DFT results

formula  symmetry  case  functional  density of states within about 0.2 eV of the Fermi level [states/eV per atom]
AlCu2Ag  P4mm, #99  (110) face, slab thickness = 4.3 Å  DFT-HSE06  0.441